C7H5KO5S in P-1 by r²SCAN+rVV10 → elastic constant (C45) 7.3 GPa, elastic constant (C46) -1.6 GPa, elastic constant (C56) -2.7 GPa
Er-Co-Al compound Er2CoAl3 in #194 by r2SCAN meta-GGA → elastic constant (C11) 185 GPa, elastic constant (C12) 52.7 GPa, elastic constant (C13) 43.9 GPa, elastic constant (C33) 179 GPa, elastic constant (C44) 63.8 GPa
La4Zr3O12 in P-1 by r2SCAN meta-GGA → elastic constant (C11) 252 GPa, elastic constant (C12) 120 GPa, elastic constant (C13) 111 GPa, elastic constant (C22) 215 GPa, elastic constant (C23) 108 GPa, elastic constant (C33) 220 GPa
AgAsO6Sb in #15 by r2SCAN meta-GGA → elastic constant (C11) 293 GPa, elastic constant (C12) 136 GPa, elastic constant (C13) 61.1 GPa, elastic constant (C22) 261 GPa, elastic constant (C23) 46.5 GPa, elastic constant (C33) 125 GPa